When an O atom (neighbours Zn at 1.92 Å (which has 4 O), Zn at 2.08 Å (4 O), In at 2.16 Å (5 O), In at 2.28 Å (5 O); 3.24 Å from the defect) at an O vacancy (charge +2; the missing O was bonded to 1 In, 1 Ga and 1 Zn; nearest metals In at 2.6 Å, Zn at 2.7 Å, Zn at 2.8 Å, Ga at 2.9 Å and In at 3.1 Å) in a-InGaZnO4 (cooling rate 270 K/ps) is calculated with LAK on r²SCAN geometries (remark: such values missed their lab check; a learned potential made the glass; includes a lasting rearrangement of the glass; the sign means little, as η is near 1), the ¹⁷O quadrupole coupling C_Q (eQV_zz/h) is 2.18 MHz and the asymmetry parameter η of the electric field gradient tensor is 0.89.